Computed values

crystal & symmetry & system & functional & remark & work function [eV] \\
\hline
Nb5WMn4 & P4/mmm & (110) surface, 8.7 Å film & optB88-vdW & doubtful & 4.20 \\
Au$_2$Ga$_2$MgSr & P$\bar{3}$m1, No. 164 & (10$\bar{1}$0) slab, 7.7 Å film & DFT-LDA & - & 3.25 \\